Calculated properties

At the r²SCAN level, monoclinic RhAuSnBi₃ (Cm) shows a shear modulus of 19 GPa and a Young's modulus of 50 GPa.

At the r2SCAN+rVV10 level, monoclinic K₂W₃Mo₃Te₆ (P2₁/m) shows a shear modulus of 23 GPa and a Young's modulus of 57 GPa.

At the r²SCAN level, Mo5GeB2H (I4/mcm) shows a shear modulus of 113 GPa and a Young's modulus of 296 GPa.

According to r²SCAN, rhombohedral BaAgGe (R32) has a shear modulus of 24 GPa and a Young's modulus of 60 GPa.